First-principles data

With r2SCAN, we obtain for SiGe in R-3m, rhombohedral (under biaxial strain of -1.5% in the (0001) plane) a volume of 20.8 Å^3/atom.
With SOGGA, we obtain for CdHg<sub>3</sub>SeTe<sub>3</sub> in Pmm2, orthorhombic a volume of 32.6 Å^3/atom.
With PBEsol, we obtain for wolframite-type ScNbO4 in P2/c (-1% uniaxial strain along [001]) a volume of 11.5 Å^3/atom.
Calculations on intermetallic BaPd<sub>2</sub>Ag<sub>4</sub> in I4/mmm, tetragonal with r²SCAN+SOC yield a volume of 20.0 Å^3/atom.
With HSE06, we obtain for RhAsSe in P2<sub>1</sub>3, cubic (10 GPa) a volume of 16.4 Å^3/atom.
With PBEsol, we obtain for BiCuHfS<sub>4</sub> (bismuth copper hafnium sulfide) in Imma, orthorhombic a volume of 21.4 Å^3/atom.
Calculations on K<sub>6</sub>O<sub>2</sub>S in P-31m, trigonal (3 GPa) with LDA yield a volume of 24.7 Å^3/atom.
Calculations on intermetallic NbTiZnIn in P4mm, tetragonal with PBEsol yield a volume of 16.9 Å^3/atom.